Computed values

Calculations on the WV2C3 (10-10) surface (space group P-62c, hexagonal) (4.3 Å thick film) with r²SCAN (remark: doubtful: it includes the strain energy of another functional's geometry) yield a surface energy per unit area of 3.26 J m⁻².

Calculations on the (11-20) surface of In2AlPSb2 (space group P3m1) (6.5 Å film) with LDA yield an E_vac − E_VBM of 5.13 eV.

With GGA-PBEsol, we obtain for the (100) surface of YSc2InN4 (space group I-4m2) (11.5 Å film) an electron affinity χ of 2.77 eV.

With r²SCAN, we obtain for a neutral Rb-on-Cs antisite in CsRbH2 (space group R-3m) (28-atom cell, from the pure elements) (remark: doubtful: it includes the strain energy of another functional's geometry) a formation energy E_f of -0.03 eV.